Computed values

With r2SCAN+rVV10, we obtain for C$_{2}$H$_{6}$O$_{6}$Sr (space group #19) an E$_{hull}$ of 79 meV per atom, an energy of cohesion of 4.63 eV/atom and a crystallographic density D$_{x}$ of 2.34 g cm⁻³.